Relaxed structures from a DFT study of interstitial H in amorphous In-Ga-Sn oxide (In:Ga:Sn = 4:1:1)

They can include metastable forms and reference structures, such as a clean host or a free molecule. Learned potentials proposed many of the starting structures, and made any amorphous part.

A periodic cell (Ga10HIn40O95Sn10, charge +1), relaxed in r2SCAN:
156
Lattice="12.5734 0 0 0 12.5734 0 0 0 12.5734" pbc="T T T"
Sn 8.488 9.173 0.184
Ga 5.108 1.465 0.312
Sn 12.161 9.961 0.254
In 11.211 0.478 0.411
O 0.679 1.278 0.359
O 6.719 2.317 0.35
O 3.796 4.459 0.382
In 4.452 6.49 0.407
O 2.549 7.513 0.417
O 4.874 9.206 0.405
O 1.56 10.463 0.388
In 0.081 3.407 0.531
O 9.242 7.199 0.687
O 8.735 4.421 0.935
Ga 5.586 10.928 0.886
O 11.513 5.432 0.996
O 12.141 8.111 1.038
O 10.718 2.44 1.104
O 6.383 6.199 1.096
In 0.974 6.35 1.095
In 2.146 12.427 1.062
O 3.684 1.639 1.464
In 2.954 9.323 1.569
O 11.557 11.376 1.565
O 3.808 11.33 1.747
O 1.329 4.29 1.895
O 8.781 9.836 1.957
In 7.238 3.284 2.056
Sn 9.813 5.752 2.159
In 3.57 3.869 2.491
O 4.101 6.224 2.466
O 6.212 11.306 2.615
O 1.219 9.564 3.033
O 9.255 0.26 3.183
In 4.266 0.408 3.21
In 10.376 2.269 3.222
O 5.703 4.192 3.156
Sn 6.161 6.266 3.177
O 1.074 6.802 3.231
O 6.244 1.418 3.311
O 10.258 7.281 3.335
O 6.79 8.199 3.292
O 11.853 0.897 3.396
O 8.123 5.658 3.391
O 2.119 12.425 3.386
O 10.849 4.486 3.484
In 12.123 8.352 3.489
O 3.76 8.815 3.531
O 8.488 2.897 3.585
Sn 8.768 8.786 3.588
In 10.902 11.594 3.599
In 0.403 4.834 3.892
Sn 7.445 12.457 3.909
O 10.586 9.673 4.032
Sn 3.105 6.894 4.091
O 3.818 2.404 4.153
O 2.613 4.867 4.233
In 5.603 9.816 4.176
Ga 1.816 10.723 4.288
O 7.778 10.554 4.577
In 0.795 0.845 4.789
O 0.661 2.934 4.873
In 8.99 4.396 4.949
O 5.014 6.543 4.918
O 5.041 11.927 4.868
In 5.81 2.73 5.007
O 0.181 11.326 5.037
O 8.639 8.216 5.5
O 10.398 2.847 5.62
O 11.986 7.817 5.584
O 7.848 0.843 5.723
In 2.55 3.3 5.694
O 2.775 10.765 5.846
O 7.15 4.032 5.893
O 0.301 5.284 6.005
O 2.595 7.273 6.015
O 10.195 11.537 6.089
O 2.496 1.063 6.193
O 5.811 9.22 6.205
Ga 4.042 12.526 6.318
In 9.894 0.994 6.357
Sn 10.2 7.382 6.393
In 8.578 10.236 6.509
O 4.313 3.952 6.581
O 9.474 5.537 6.623
In 12.064 3.474 6.728
O 12.212 0.923 6.783
O 5.281 1.451 6.778
H 4.485 4.88 6.833
In 4.692 7.529 6.777
Sn 0.808 6.987 6.97
In 12.108 11.285 7.022
Ga 2.38 10.046 7.509
O 7.174 11.305 7.623
In 7.261 4.931 7.695
O 0.813 8.947 7.669
In 7.165 0.894 7.81
O 1.397 3.271 7.754
O 9.587 8.805 7.788
O 5.382 5.937 7.991
O 11.501 6.854 7.979
O 3.799 9 8.001
Sn 5.535 10.192 7.998
O 4.242 11.732 7.966
In 1.416 1.078 8.069
O 9.275 1.273 8.304
In 4.493 2.818 8.341
O 1.437 11.44 8.412
O 6.574 3.087 8.657
O 11.402 3.954 8.747
O 1.515 6.325 8.831
O 11.32 10.725 8.805
O 8.204 6.2 8.969
O 6.22 8.554 9.004
O 3.19 1.461 9.125
In 11.649 8.714 9.065
In 10.167 5.616 9.216
In 8.257 8.345 9.462
In 0.856 4.445 9.602
O 0.064 1.272 9.695
O 3.779 4.361 9.718
In 10.568 2.031 9.815
Ga 5.099 5.675 9.806
O 6.656 0.623 9.948
O 8.435 10.488 10.002
O 5.445 10.825 10.073
In 4.355 0.096 10.201
O 10.25 7.66 10.207
O 2.937 9.351 10.51
In 1.437 10.782 10.545
In 10.29 11.285 10.467
In 1.947 7.519 10.679
Ga 7.084 11.524 10.729
In 6.884 2.742 10.771
O 8.905 2.981 10.773
O 6.376 4.913 10.923
O 4.254 6.92 10.876
O 0.237 8.907 10.862
In 5.011 8.926 10.864
Ga 1.205 1.377 11.099
O 4.703 2.197 11.194
O 1.698 3.205 11.205
O 9.993 0.548 11.308
O 9.777 5.391 11.294
O 2.448 12.569 11.298
O 11.568 3.291 11.364
Ga 3.514 3.596 11.387
O 0.592 6.018 11.452
O 7.401 8.047 11.457
O 12.225 11.533 11.475
In 11.088 6.964 12.012
O 10.267 9.734 12.015
In 7.791 5.998 12.072
Ga 9.893 3.677 12.171
O 5.237 12.345 12.242
O 7.24 10.762 12.428

A periodic cell (Ga10HIn40O95Sn10, charge +1), relaxed in HSE06:
156
Lattice="12.5734 0 0 0 12.5734 0 0 0 12.5734" pbc="T T T"
Sn 8.498 9.181 0.173
Sn 12.168 9.969 0.249
O 0.699 1.288 0.346
Ga 5.112 1.475 0.319
In 11.236 0.488 0.368
O 6.712 2.342 0.355
O 3.798 4.447 0.383
In 4.433 6.476 0.416
O 2.555 7.516 0.449
O 4.854 9.241 0.387
O 1.558 10.473 0.41
In 0.069 3.417 0.536
O 9.25 7.197 0.697
O 8.746 4.424 0.942
Ga 5.589 10.936 0.887
O 11.499 5.439 1
O 12.139 8.128 1.028
O 10.734 2.423 1.103
O 6.367 6.228 1.099
In 0.96 6.369 1.103
In 2.155 12.431 1.056
O 3.696 1.638 1.478
O 11.552 11.401 1.536
In 2.955 9.334 1.582
O 3.8 11.346 1.758
O 1.312 4.304 1.883
O 8.742 9.815 1.953
In 7.252 3.291 2.055
Sn 9.818 5.758 2.166
In 3.589 3.879 2.498
O 4.103 6.194 2.473
O 6.21 11.283 2.624
O 5.722 4.191 3.142
O 1.222 9.556 3.064
O 9.242 0.254 3.193
In 4.252 0.41 3.219
In 10.372 2.27 3.202
Sn 6.163 6.263 3.175
O 1.068 6.796 3.239
O 6.245 1.395 3.327
O 10.258 7.292 3.328
O 6.805 8.179 3.329
O 11.829 0.903 3.437
O 8.125 5.649 3.38
O 2.102 12.439 3.393
O 10.854 4.481 3.474
In 12.125 8.352 3.513
O 3.78 8.779 3.509
O 8.496 2.896 3.577
Sn 8.778 8.787 3.585
In 10.898 11.605 3.563
In 0.406 4.827 3.89
Sn 7.442 12.439 3.907
O 10.593 9.692 3.988
Sn 3.106 6.881 4.085
O 3.847 2.416 4.157
O 2.608 4.857 4.224
In 5.609 9.8 4.178
Ga 1.787 10.745 4.3
O 7.771 10.554 4.586
In 0.782 0.851 4.802
O 0.676 2.936 4.878
In 8.987 4.391 4.94
O 5.007 6.536 4.91
O 5.011 11.918 4.86
In 5.835 2.702 5.01
O 0.162 11.345 5.055
O 8.678 8.254 5.495
O 10.398 2.85 5.63
O 11.972 7.815 5.598
O 7.834 0.825 5.723
In 2.566 3.287 5.679
O 2.751 10.749 5.846
O 7.151 4.02 5.894
O 0.289 5.283 6.001
O 2.586 7.24 6.008
O 10.18 11.556 6.119
O 2.501 1.062 6.192
O 5.788 9.207 6.207
In 9.869 1.008 6.343
Ga 4.046 12.523 6.321
Sn 10.194 7.383 6.406
In 8.586 10.24 6.51
O 4.292 3.948 6.606
O 9.472 5.551 6.575
In 12.065 3.474 6.72
O 12.222 0.933 6.793
O 5.298 1.449 6.783
H 4.463 4.874 6.846
In 4.674 7.521 6.763
Sn 0.799 6.971 6.971
In 12.087 11.331 7.034
Ga 2.365 10.028 7.501
O 7.171 11.28 7.627
O 1.388 3.261 7.741
In 7.251 4.929 7.688
O 0.828 8.902 7.69
In 7.166 0.865 7.814
O 9.569 8.796 7.795
O 5.392 5.956 7.993
O 11.49 6.852 7.977
O 3.799 8.995 7.989
Sn 5.528 10.179 7.996
O 4.257 11.721 7.953
In 1.431 1.078 8.067
O 9.269 1.292 8.289
In 4.514 2.814 8.345
O 1.43 11.43 8.406
O 6.577 3.099 8.669
O 11.4 3.963 8.746
O 1.483 6.3 8.843
O 11.32 10.704 8.797
O 8.23 6.204 8.917
O 6.216 8.578 9.041
O 3.214 1.453 9.109
In 11.658 8.703 9.062
In 10.174 5.628 9.229
In 8.257 8.339 9.464
In 0.859 4.412 9.56
O 0.078 1.295 9.687
O 3.819 4.359 9.719
In 10.564 2.034 9.808
Ga 5.117 5.689 9.811
O 6.655 0.617 9.944
O 8.442 10.485 10.011
O 5.424 10.834 10.077
In 4.367 0.108 10.213
O 10.269 7.658 10.214
O 2.907 9.328 10.501
In 1.436 10.782 10.532
In 10.301 11.264 10.461
In 1.915 7.515 10.689
Ga 7.076 11.507 10.719
In 6.887 2.756 10.773
O 8.906 2.954 10.795
O 6.409 4.932 10.917
O 4.264 6.92 10.893
O 0.236 8.926 10.854
In 4.964 8.941 10.861
Ga 1.217 1.387 11.089
O 4.707 2.2 11.202
O 1.708 3.216 11.166
O 10.035 0.535 11.271
O 9.762 5.394 11.291
O 2.448 12.566 11.282
O 11.564 3.289 11.375
Ga 3.521 3.602 11.379
O 0.579 6.056 11.492
O 7.451 8.04 11.459
O 12.239 11.524 11.465
In 11.08 6.96 12.024
O 10.272 9.75 12.026
In 7.792 6.011 12.1
Ga 9.89 3.688 12.166
O 5.24 12.358 12.256
O 7.238 10.756 12.419

A periodic cell (Ga10HIn40O95Sn10, charge -1), relaxed in r2SCAN:
156
Lattice="12.5734 0 0 0 12.5734 0 0 0 12.5734" pbc="T T T"
Sn 8.527 9.165 0.192
Sn 12.203 9.973 0.247
Ga 5.146 1.448 0.326
In 11.221 0.477 0.409
O 0.701 1.266 0.389
O 6.763 2.28 0.404
O 3.803 4.447 0.384
In 4.522 6.456 0.378
O 2.608 7.517 0.401
O 4.931 9.241 0.409
O 1.604 10.482 0.37
In 0.077 3.398 0.581
O 9.263 7.176 0.608
Ga 5.648 10.949 0.898
O 8.761 4.395 0.952
O 11.579 5.434 0.967
O 12.216 8.109 0.966
O 6.464 6.233 1.057
In 1.033 6.35 1.072
In 2.205 12.439 1.063
O 10.72 2.403 1.151
O 3.713 1.615 1.454
In 3.01 9.331 1.538
O 11.595 11.387 1.571
O 3.857 11.336 1.756
O 1.372 4.286 1.884
O 8.817 9.86 1.952
In 7.293 3.23 2.13
Sn 9.847 5.733 2.139
O 4.158 6.246 2.424
In 3.598 3.874 2.474
O 6.255 11.367 2.627
O 1.255 9.579 2.996
O 5.744 4.221 3.139
Sn 6.23 6.289 3.129
O 10.331 7.364 3.139
O 9.275 0.289 3.203
In 4.328 0.427 3.228
O 1.115 6.818 3.205
In 10.41 2.301 3.273
O 6.846 8.231 3.257
O 6.295 1.477 3.417
O 10.972 4.446 3.381
O 8.193 5.71 3.421
O 2.168 12.434 3.38
O 11.877 0.923 3.479
In 12.178 8.368 3.514
O 3.802 8.838 3.499
Sn 8.828 8.791 3.575
In 10.934 11.621 3.619
O 8.562 2.992 3.678
In 0.457 4.843 3.887
O 10.629 9.696 4.021
Sn 7.478 12.485 3.985
O 3.805 2.408 4.087
Sn 3.166 6.912 4.052
O 2.654 4.9 4.182
In 5.654 9.807 4.19
Ga 1.863 10.722 4.264
O 7.818 10.555 4.597
In 0.878 0.859 4.81
O 0.733 2.952 4.914
O 5.073 6.584 4.85
O 5.106 11.919 4.88
O 0.237 11.333 5.019
In 5.73 2.911 5.079
In 9.037 4.483 5.1
H 10.361 5.939 5.104
O 8.721 8.203 5.479
O 12.053 7.902 5.606
O 10.453 2.923 5.71
In 2.619 3.372 5.704
O 7.988 0.804 5.781
O 2.821 10.733 5.811
O 7.195 4.089 5.96
O 0.391 5.307 6.006
O 2.641 7.293 5.968
O 10.275 11.524 6.109
O 2.56 1.05 6.201
O 5.821 9.135 6.194
Ga 4.126 12.554 6.333
In 10.014 1.001 6.394
Sn 10.234 7.222 6.358
O 4.371 3.962 6.487
In 8.672 10.196 6.518
O 12.279 0.911 6.791
O 5.378 1.407 6.797
In 12.151 3.512 6.779
In 4.703 7.4 6.777
Sn 0.863 7.045 6.94
In 12.206 11.237 7.014
O 9.264 5.484 7.169
Ga 2.486 10.077 7.508
O 7.209 11.266 7.591
O 0.87 9.003 7.662
In 7.228 0.878 7.812
O 1.455 3.284 7.803
In 7.279 4.955 7.839
O 9.602 8.696 7.787
O 11.564 6.815 7.949
O 4.224 11.637 7.927
O 3.839 8.934 7.994
Sn 5.575 10.138 7.962
In 1.49 1.091 8.085
O 5.471 5.99 8.105
In 4.507 2.93 8.234
O 9.341 1.252 8.33
O 1.484 11.457 8.408
O 6.581 3.098 8.708
O 11.485 3.966 8.807
O 1.594 6.394 8.798
O 11.327 10.694 8.771
O 6.272 8.574 9.024
In 11.676 8.682 9.023
O 3.309 1.477 9.067
In 10.12 5.594 9.215
O 8.059 6.151 9.453
In 8.289 8.322 9.484
In 0.962 4.513 9.599
O 0.096 1.234 9.689
O 3.741 4.382 9.739
In 10.611 2.039 9.823
Ga 5.104 5.658 9.856
O 6.715 0.619 9.951
O 8.482 10.481 9.983
O 5.487 10.847 10.049
In 4.407 0.119 10.188
O 10.307 7.631 10.198
In 10.337 11.278 10.447
O 3.007 9.393 10.52
In 1.481 10.799 10.531
In 2.013 7.559 10.655
Ga 7.132 11.513 10.715
In 6.885 2.728 10.8
O 8.909 2.975 10.784
O 0.291 8.93 10.81
O 4.288 6.953 10.884
In 5.089 8.947 10.875
Ga 1.19 1.384 11.122
O 6.252 4.839 11.078
O 4.73 2.182 11.222
O 1.714 3.193 11.213
O 2.477 0.028 11.276
O 10.012 0.531 11.302
O 9.893 5.332 11.317
O 11.575 3.169 11.427
Ga 3.534 3.571 11.39
O 0.679 6.015 11.408
O 7.383 8.106 11.481
O 12.259 11.54 11.467
In 7.838 5.999 11.92
In 11.143 6.948 11.997
O 10.305 9.74 12.011
Ga 9.903 3.633 12.197
O 5.264 12.337 12.237
O 7.302 10.79 12.427

A periodic cell (Ga10HIn40O95Sn10, charge -1), relaxed in HSE06:
156
Lattice="12.5734 0 0 0 12.5734 0 0 0 12.5734" pbc="T T T"
Sn 8.539 9.175 0.183
Sn 12.213 9.976 0.238
Ga 5.157 1.46 0.335
In 11.254 0.48 0.371
O 0.725 1.273 0.371
O 6.758 2.31 0.415
O 3.817 4.432 0.384
In 4.503 6.444 0.389
O 2.607 7.512 0.427
O 4.912 9.27 0.39
O 1.603 10.488 0.392
In 0.073 3.403 0.585
O 9.272 7.176 0.628
O 12.211 8.114 0.934
Ga 5.651 10.954 0.902
O 8.784 4.394 0.972
O 11.563 5.439 0.961
O 10.752 2.386 1.144
O 6.443 6.258 1.071
In 1.012 6.367 1.077
In 2.219 12.44 1.057
O 3.724 1.6 1.461
In 3.009 9.336 1.546
O 11.593 11.402 1.544
O 3.851 11.343 1.768
O 1.361 4.302 1.87
O 8.782 9.838 1.95
In 7.304 3.235 2.139
Sn 9.857 5.739 2.152
O 4.153 6.208 2.433
In 3.611 3.894 2.48
O 6.253 11.348 2.639
O 1.25 9.568 3.02
O 5.763 4.221 3.138
Sn 6.232 6.285 3.136
O 10.337 7.372 3.141
O 9.261 0.282 3.201
In 4.314 0.43 3.237
In 10.411 2.306 3.246
O 1.106 6.813 3.209
O 6.856 8.213 3.296
O 6.297 1.461 3.439
O 10.988 4.443 3.371
O 8.197 5.703 3.417
O 2.147 12.445 3.382
O 11.849 0.928 3.523
In 12.179 8.368 3.55
O 3.82 8.799 3.472
Sn 8.834 8.791 3.573
In 10.926 11.63 3.584
O 8.581 2.993 3.671
In 0.462 4.838 3.89
Sn 3.163 6.901 4.046
O 10.632 9.714 3.986
Sn 7.477 12.473 3.985
O 3.821 2.421 4.077
O 2.643 4.892 4.18
In 5.655 9.797 4.192
Ga 1.828 10.741 4.268
O 7.811 10.557 4.606
In 0.865 0.862 4.822
O 5.062 6.577 4.844
O 0.745 2.952 4.922
O 5.072 11.914 4.872
O 0.216 11.352 5.035
In 5.737 2.898 5.083
In 9.038 4.475 5.101
H 10.35 5.952 5.089
O 8.753 8.231 5.474
O 12.042 7.899 5.622
O 10.457 2.93 5.726
In 2.629 3.355 5.691
O 7.988 0.781 5.784
O 2.793 10.696 5.796
O 7.196 4.081 5.952
O 0.371 5.309 6.003
O 2.63 7.26 5.963
O 10.262 11.538 6.14
O 2.564 1.046 6.2
O 5.801 9.127 6.194
Ga 4.14 12.564 6.341
In 10.003 1.014 6.386
Sn 10.227 7.218 6.362
O 4.369 3.923 6.488
In 8.679 10.2 6.518
O 12.285 0.917 6.802
O 5.403 1.399 6.809
In 12.151 3.52 6.78
In 4.684 7.397 6.765
Sn 0.855 7.03 6.945
In 12.186 11.282 7.027
O 9.261 5.481 7.145
Ga 2.473 10.06 7.491
O 7.205 11.239 7.597
O 0.883 8.959 7.684
In 7.24 0.844 7.815
O 1.433 3.28 7.808
In 7.275 4.966 7.816
O 9.579 8.688 7.789
O 11.547 6.817 7.944
O 4.222 11.614 7.903
O 3.835 8.928 7.982
Sn 5.562 10.126 7.958
In 1.501 1.099 8.085
O 5.482 6.016 8.1
In 4.534 2.927 8.242
O 9.343 1.27 8.319
O 1.474 11.449 8.394
O 6.589 3.125 8.719
O 11.466 3.981 8.809
O 1.559 6.364 8.81
O 11.328 10.675 8.768
O 3.333 1.467 9.05
In 11.681 8.673 9.017
O 6.26 8.609 9.068
In 10.103 5.614 9.204
O 8.065 6.175 9.395
In 8.282 8.325 9.484
In 0.917 4.498 9.601
O 0.111 1.256 9.689
O 3.807 4.38 9.736
In 10.611 2.045 9.824
O 6.719 0.617 9.946
Ga 5.14 5.677 9.859
O 8.486 10.484 9.995
O 5.461 10.865 10.054
In 4.419 0.138 10.207
O 10.322 7.632 10.201
In 10.346 11.258 10.444
O 2.976 9.367 10.512
In 1.479 10.794 10.51
In 1.984 7.547 10.654
Ga 7.12 11.501 10.709
In 6.895 2.745 10.799
O 8.916 2.939 10.815
O 0.293 8.94 10.797
O 4.302 6.95 10.902
In 5.039 8.964 10.871
Ga 1.216 1.393 11.111
O 6.3 4.862 11.075
O 4.742 2.186 11.228
O 1.735 3.202 11.176
O 2.48 0.017 11.258
O 10.062 0.519 11.272
O 9.852 5.343 11.305
O 11.58 3.197 11.43
Ga 3.549 3.582 11.376
O 0.669 6.025 11.423
O 7.432 8.097 11.486
O 12.276 11.524 11.456
In 7.837 6.018 11.966
In 11.125 6.94 11.999
O 10.31 9.756 12.022
Ga 9.905 3.655 12.193
O 5.277 12.351 12.253
O 7.298 10.78 12.421

A periodic cell (Ga10HIn40O95Sn10, charge +1), relaxed in r2SCAN:
156
Lattice="12.5734 0 0 0 12.5734 0 0 0 12.5734" pbc="T T T"
Sn 8.511 9.152 0.176
Ga 5.147 1.436 0.301
Sn 12.186 9.969 0.256
In 11.225 0.471 0.431
O 0.699 1.273 0.373
O 6.759 2.286 0.358
O 3.816 4.489 0.399
In 4.479 6.53 0.427
O 4.917 9.19 0.429
O 1.581 10.488 0.404
In 0.085 3.394 0.548
O 2.572 7.521 0.462
O 9.281 7.186 0.682
O 8.755 4.407 0.943
Ga 5.63 10.925 0.897
O 11.547 5.428 0.985
O 12.166 8.114 1.034
O 10.736 2.426 1.133
O 6.43 6.238 1.058
In 0.991 6.34 1.075
In 2.191 12.444 1.063
O 3.712 1.61 1.436
In 2.982 9.34 1.574
O 11.559 11.363 1.582
O 3.846 11.32 1.744
O 1.349 4.286 1.89
O 8.677 9.786 1.973
In 7.276 3.204 2.087
Sn 9.85 5.74 2.153
In 3.582 3.832 2.461
O 4.205 6.303 2.513
O 6.229 11.339 2.633
O 1.262 9.544 3.048
O 5.733 4.197 3.132
Sn 6.238 6.233 3.1
O 9.287 0.253 3.202
In 4.312 0.398 3.209
In 10.424 2.264 3.249
O 1.081 6.808 3.217
O 10.28 7.276 3.333
O 11.906 0.903 3.413
O 6.281 1.44 3.37
O 8.175 5.657 3.391
O 6.772 8.148 3.405
O 2.158 12.414 3.382
O 10.895 4.488 3.482
In 12.13 8.365 3.469
O 8.546 2.902 3.608
O 3.793 8.804 3.568
Sn 8.774 8.764 3.612
In 10.947 11.605 3.636
In 0.434 4.83 3.891
Sn 7.48 12.463 3.95
Sn 3.056 6.931 4.05
O 10.587 9.677 4.003
O 3.8 2.385 4.073
O 2.66 4.904 4.176
In 5.619 9.831 4.226
Ga 1.84 10.726 4.294
O 7.778 10.539 4.608
In 0.858 0.861 4.797
O 0.726 2.956 4.893
O 5.075 11.919 4.883
In 9.042 4.4 4.97
O 5.071 6.355 5.046
O 0.213 11.334 5.038
In 5.764 2.775 5.058
H 4.897 5.449 5.414
O 8.677 8.223 5.527
O 10.461 2.855 5.635
O 12.025 7.842 5.572
In 2.624 3.341 5.682
O 7.933 0.81 5.757
O 2.805 10.756 5.842
O 7.2 4.058 5.889
O 0.366 5.314 6.002
O 2.638 7.286 5.995
O 10.26 11.54 6.091
O 2.539 1.066 6.189
O 5.731 9.134 6.225
Ga 4.087 12.547 6.329
In 9.967 1.001 6.387
O 4.408 4 6.398
Sn 10.251 7.394 6.399
In 8.642 10.26 6.527
O 9.582 5.537 6.621
In 12.122 3.509 6.741
O 12.271 0.932 6.791
O 5.337 1.426 6.778
In 4.626 7.475 6.923
Sn 0.842 7.027 6.968
In 12.174 11.295 7.04
Ga 2.425 10.095 7.524
O 7.177 11.29 7.597
In 7.248 4.937 7.707
O 0.838 8.995 7.654
In 7.194 0.901 7.81
O 1.455 3.305 7.767
O 9.634 8.816 7.799
O 11.558 6.881 7.985
Sn 5.55 10.177 7.995
O 4.229 11.697 7.953
In 1.481 1.115 8.08
O 5.447 5.978 8.1
O 3.784 9.001 8.086
In 4.489 2.982 8.201
O 9.314 1.268 8.322
O 1.467 11.474 8.429
O 6.576 3.1 8.65
O 11.476 3.976 8.766
O 1.587 6.38 8.815
O 11.345 10.749 8.815
O 8.255 6.2 8.95
O 6.244 8.568 9.024
O 3.293 1.534 9.057
In 11.677 8.738 9.073
In 10.213 5.615 9.201
In 8.285 8.34 9.453
In 0.965 4.482 9.583
O 0.098 1.28 9.69
O 3.764 4.396 9.749
In 10.602 2.035 9.825
O 6.687 0.627 9.941
Ga 5.114 5.68 9.868
O 8.454 10.495 9.991
O 5.459 10.847 10.057
In 4.394 0.148 10.155
O 10.285 7.662 10.206
In 10.303 11.296 10.474
O 2.964 9.383 10.585
In 1.466 10.815 10.558
In 1.983 7.551 10.68
Ga 7.097 11.524 10.729
In 6.892 2.739 10.757
O 8.914 2.98 10.766
O 4.274 6.95 10.908
O 0.266 8.929 10.867
In 5.039 8.955 10.877
O 6.396 4.897 10.953
Ga 1.207 1.393 11.114
O 4.731 2.206 11.214
O 1.717 3.214 11.222
O 2.483 0.034 11.269
O 10.013 0.555 11.324
O 9.815 5.379 11.287
O 11.569 3.256 11.39
Ga 3.538 3.593 11.405
O 0.636 6.036 11.435
O 7.441 8.029 11.443
O 12.243 11.545 11.486
In 11.115 6.961 12.003
O 10.285 9.743 12.03
In 7.838 5.982 12.05
Ga 9.897 3.66 12.172
O 5.275 12.323 12.226
O 7.265 10.741 12.417

A periodic cell (Ga10HIn40O95Sn10, charge +1), relaxed in HSE06:
156
Lattice="12.5734 0 0 0 12.5734 0 0 0 12.5734" pbc="T T T"
Sn 8.519 9.159 0.165
Ga 5.149 1.443 0.304
Sn 12.193 9.978 0.254
In 11.253 0.48 0.391
O 0.721 1.284 0.357
O 6.746 2.311 0.366
O 3.821 4.476 0.401
In 4.46 6.517 0.438
O 4.897 9.221 0.412
O 1.579 10.497 0.424
O 2.578 7.522 0.501
In 0.077 3.402 0.552
O 9.29 7.182 0.693
Ga 5.633 10.93 0.899
O 8.768 4.406 0.951
O 11.536 5.436 0.987
O 12.164 8.131 1.027
O 10.759 2.411 1.131
O 6.413 6.261 1.059
In 0.975 6.361 1.084
In 2.2 12.447 1.062
O 3.721 1.599 1.445
In 2.982 9.349 1.589
O 11.56 11.389 1.556
O 3.838 11.33 1.755
O 1.336 4.302 1.878
O 8.625 9.756 1.967
In 7.284 3.204 2.091
Sn 9.856 5.743 2.16
In 3.598 3.848 2.468
O 4.209 6.273 2.524
O 6.224 11.329 2.642
O 5.753 4.2 3.125
Sn 6.244 6.231 3.095
O 1.267 9.536 3.076
O 9.276 0.248 3.21
In 4.302 0.4 3.218
In 10.423 2.266 3.23
O 1.079 6.803 3.227
O 10.28 7.283 3.327
O 6.284 1.428 3.396
O 8.178 5.649 3.381
O 6.784 8.127 3.441
O 2.143 12.426 3.39
O 11.885 0.91 3.453
O 10.906 4.483 3.471
In 12.133 8.365 3.491
O 8.559 2.904 3.598
O 3.812 8.769 3.555
Sn 8.784 8.763 3.605
In 10.944 11.617 3.605
In 0.438 4.824 3.889
O 10.593 9.694 3.947
Sn 7.479 12.452 3.95
Sn 3.055 6.919 4.047
O 3.819 2.399 4.066
O 2.654 4.898 4.171
In 5.626 9.819 4.23
Ga 1.814 10.745 4.304
O 7.769 10.542 4.611
In 0.847 0.865 4.811
O 0.738 2.958 4.896
O 5.043 11.908 4.875
In 9.04 4.394 4.962
O 5.061 6.345 5.047
In 5.772 2.765 5.068
O 0.194 11.348 5.052
H 4.891 5.444 5.412
O 8.716 8.263 5.518
O 10.463 2.856 5.643
O 12.014 7.848 5.586
In 2.634 3.326 5.669
O 7.928 0.785 5.762
O 2.779 10.738 5.843
O 7.208 4.044 5.897
O 0.354 5.317 5.996
O 2.629 7.259 5.991
O 10.247 11.552 6.115
O 2.543 1.064 6.188
O 5.719 9.129 6.231
Ga 4.092 12.546 6.333
In 9.95 1.011 6.377
O 4.404 3.975 6.405
Sn 10.246 7.4 6.409
In 8.644 10.265 6.524
O 9.6 5.55 6.566
In 12.117 3.518 6.732
O 12.278 0.935 6.799
O 5.355 1.419 6.783
In 4.612 7.475 6.909
Sn 0.833 7.014 6.969
In 12.153 11.332 7.049
Ga 2.411 10.077 7.518
O 7.177 11.266 7.606
In 7.231 4.936 7.704
O 0.853 8.95 7.68
In 7.199 0.872 7.812
O 1.44 3.295 7.753
O 9.614 8.81 7.803
O 4.241 11.687 7.943
O 11.548 6.884 7.982
Sn 5.544 10.166 7.997
In 1.488 1.115 8.075
O 5.459 6.009 8.103
O 3.786 8.999 8.075
In 4.505 2.972 8.204
O 9.313 1.288 8.309
O 1.458 11.463 8.422
O 6.573 3.114 8.662
O 11.471 3.989 8.763
O 1.551 6.351 8.829
O 11.344 10.73 8.809
O 8.283 6.208 8.887
O 3.306 1.525 9.043
O 6.24 8.596 9.066
In 11.684 8.729 9.071
In 10.219 5.63 9.211
In 8.283 8.336 9.454
In 0.952 4.451 9.551
O 0.111 1.305 9.684
O 3.808 4.392 9.745
In 10.598 2.036 9.823
O 6.686 0.622 9.937
Ga 5.132 5.695 9.873
O 8.46 10.493 10.005
O 5.436 10.856 10.063
In 4.403 0.159 10.162
O 10.302 7.66 10.211
In 1.463 10.813 10.546
In 10.312 11.275 10.471
O 2.93 9.359 10.57
In 1.949 7.544 10.682
Ga 7.087 11.51 10.723
In 6.894 2.751 10.757
O 8.915 2.951 10.79
O 6.429 4.916 10.944
O 4.278 6.948 10.926
O 0.263 8.945 10.86
In 4.989 8.97 10.875
Ga 1.225 1.402 11.103
O 4.734 2.208 11.218
O 1.728 3.227 11.184
O 2.484 0.029 11.251
O 10.055 0.54 11.292
O 9.797 5.383 11.28
O 11.567 3.26 11.399
Ga 3.546 3.602 11.395
O 7.494 8.018 11.444
O 0.623 6.071 11.472
O 12.256 11.534 11.477
In 11.105 6.959 12.014
O 10.29 9.757 12.044
In 7.84 5.992 12.08
Ga 9.896 3.674 12.168
O 5.282 12.333 12.236
O 7.262 10.734 12.411
